First-principles data

crystal & space group & case & theory & WF [eV] \\
\hline
Ti5GaSb2 & No. 140 & (100)-oriented surface & r²SCAN & 4.2 \\
Hf2CdN & P63/mmc & (10-12) surface & r²SCAN & 3.9 \\